{"compound": "wurtzite GaN", "space_group": "P63mc", "system": "Be on Ga's site next to a vacancy of Ga, charge -1, spin 3/2, about C1 symmetry, nucleus: Ga with 4 N at 1.93 to 1.96 Å, 4.75 Å from the atom with the most spin", "method": "r2SCAN on HSE06 geometries", "quadrupole coupling eQVzz/h of ⁶⁹Ga [MHz]": 11.2, "net spin on the atom (in its Voronoi cell) [electrons]": -0.006}
{"compound": "β-Ga2O3", "space_group": "C2/m", "system": "Be on Ga's site next to Si on Ga's site, charge +1, spin 1/2, on the Ga site with 4 O at a mean 1.84 Å and the Ga site with 4 O at a mean 1.84 Å, about Cs symmetry, nucleus: Ga with 6 O at 1.90 to 2.06 Å, 2.06 Å from the atom with the most spin, mean of 2 alike", "method": "DFT-HSE06", "quadrupole coupling eQVzz/h of ⁶⁹Ga [MHz]": -18.8, "field-gradient asymmetry η": 0.48, "net spin on the atom (in its Voronoi cell) [electrons]": -0.007, "net s spin on the atom (in its PAW sphere) [electrons]": -0.003, "net p spin on the atom (in its PAW sphere) [electrons]": -0.006}